Computed values

[AM05] cubic Ru5Rh3 [No. 229], in the unit cell of Ru5Co3 (remark: doubtful): magnetic moment per atom = 0.00 Bohr magnetons per atom
[WC] tetragonal Mg2SnTe4 [No. 121]: harmonic average of the effective mass of holes over crystal directions = 0.559 m0
[DFT (LDA)] monoclinic C6N4 [No. 14] (remark: doubtful: it includes the strain energy of another functional's geometry): ΔH_f = 0.67 eV per atom
[HISS] ZnSnSb2 [I-42d], +2.4% uniaxial strain along [110]: calculated smallest valence-to-conduction band gap at the same k-point = 0.749 eV; vs experimental value: unstrained ZnSnSb2 (chalcopyrite, I-42d): band gap 0.4 eV